First-principles data

Within r2SCAN-D4//ωB97X-D3(BJ), gaseous MoOCl(NEt2)⁻ (doublet, anion of: chloro(diethylamido)oxomolybdenum) is found to have an electronic spin-state splitting E_quartet − E_doublet of 0.11 eV.
gaseous Zr(MeCp)(OMe)⁻ (doublet, anion of: methoxo(methylcyclopentadienyl)zirconium) was studied in ωB97M-V//ωB97X-D3(BJ) (remark: a ground state's spin is unsure), where its electronic spin-state splitting E_quartet − E_doublet equals 0.26 eV.
gaseous W(NtBu)2⁻ (doublet, anion of: bis(tert-butylimido)tungsten) was studied in B2GP-PLYP-D3(BJ)//ωB97X-D3(BJ), where its electronic spin-state splitting E_quartet − E_doublet equals 0.36 eV.
gaseous Ta(SH)2 (name: bis(sulfanyl)tantalum) was studied in ωB97M-V//ωB97X-D3(BJ) (remark: a ground state's spin is unsure), where its electronic spin-state splitting E_quartet − E_doublet equals 0.19 eV.
gaseous Ti(NH2)(NMe2)⁻ (doublet, anion of: amido(dimethylamido)titanium) was studied in ωB97M-V//ωB97X-D3(BJ), where its electronic spin-state splitting E_quartet − E_doublet equals 0.43 eV.
Within B2GP-PLYP-D3(BJ)//ωB97X-D3(BJ), gaseous IrFCl2⁻ (doublet, anion of: dichlorofluoroiridium) is found to have an electronic spin-state splitting E_quartet − E_doublet of 0.18 eV.
gaseous LaCp⁻ (doublet, anion of: (cyclopentadienyl)lanthanum) was studied in ωB97M-V//ωB97X-D3(BJ), where its electronic spin-state splitting E_quartet − E_doublet equals 0.59 eV.
Within PBE0-D3(BJ)//ωB97X-D3(BJ), gaseous MnCl(CO)3⁻ (doublet, anion of: tricarbonylchloromanganese) is found to have an electronic spin-state splitting E_quartet − E_doublet of 0.36 eV.
Within PBE0-D3(BJ)//ωB97X-D3(BJ), gaseous Mo(cod)⁻ (doublet, anion of: (1,5-cyclooctadiene)molybdenum) (remark: a ground state's spin is unsure) is found to have an electronic spin-state splitting E_quartet − E_doublet of -0.04 eV.
Within PBE0-D3(BJ)//ωB97X-D3(BJ), gaseous Ru(EtCp)Et⁻ (doublet, anion of: ethyl(ethylcyclopentadienyl)ruthenium) is found to have an electronic spin-state splitting E_quartet − E_doublet of 0.59 eV.
Within PBE0-D3(BJ)//ωB97X-D3(BJ), gaseous NiCl2(py)⁺ (doublet, cation of: dichloro(pyridine)nickel) (remark: a ground state's spin is unsure) is found to have an electronic spin-state splitting E_quartet − E_doublet of -0.17 eV.
Within r2SCAN-D4//ωB97X-D3(BJ), gaseous CoCp2 (name: bis(cyclopentadienyl)cobalt) (remark: a ground state's spin is unsure) is found to have an electronic spin-state splitting E_quartet − E_doublet of 0.57 eV.